First-principles data

We ran r²SCAN, on the structure from HSEsol, of the electrons alone, at long wavelengths on orthorhombic P (elemental phosphorus) (space group Cmc2_1, orthorhombic) and found that its refractive index from the r2SCAN meta-GGA is 2.750 and its birefringence Δn (r2SCAN) is 0.689. In experiments on P (black phosphorus, Cmce), the size of the birefringence is 0.245 (at 520 nm). In experiments on P (cubic), the refractive index is 2.12 (at 589 nm).
When triclinic Bi8Zr3Ti5O28 (space group P1, triclinic) is calculated with r²SCAN, on the structure from HSE06, of the electrons alone, at long wavelengths, the refractive index from the r2SCAN meta-GGA is 2.378 and the birefringence Δn (r2SCAN) is 0.058.
When triclinic ZnMo3Se4 (space group P1, triclinic) is calculated with r²SCAN, on the structure from r²SCANh, of the electrons alone, at long wavelengths, the refractive index from the r2SCAN meta-GGA is 3.719 and the birefringence Δn (r2SCAN) is 0.272.
When monoclinic lithium metaborate is calculated with r²SCAN, on the structure from r²SCAN, of the electrons alone, at long wavelengths, the refractive index from the r2SCAN meta-GGA is 1.583 and the birefringence Δn (r2SCAN) is 0.124.
We ran r²SCAN, on the structure from B3LYP, of the electrons alone, at long wavelengths on Li2Ti3Pt2CuAl3 (space group Imm2) and found that its refractive index from the r2SCAN meta-GGA is 4.890 and its birefringence Δn (r2SCAN) is 0.126.
When cubic Ga4SnS4 (space group Pa-3, cubic) is calculated with r²SCAN, on the structure from HSEsol, of the electrons alone, at long wavelengths, the refractive index from the r2SCAN meta-GGA is 2.744 and the birefringence Δn (r2SCAN) is 0.000.
When tetragonal In2AlAs3 (space group I-4m2, tetragonal) is calculated with r²SCAN, on the structure from HSEsol, of the electrons alone, at long wavelengths, the refractive index from the r2SCAN meta-GGA is 3.218 and the birefringence Δn (r2SCAN) is 0.020.
We ran r²SCAN, on the structure from r²SCAN, of the electrons alone, at long wavelengths on orthorhombic calcium titanium trioxide and found that its refractive index from the r2SCAN meta-GGA is 2.375 and its birefringence Δn (r2SCAN) is 0.014. Experimentally, CaTiO3 (Pnma) has a refractive index of 2.34 (perovskite, natural mineral) and a size of the birefringence of 0.017 (perovskite, at 589 nm).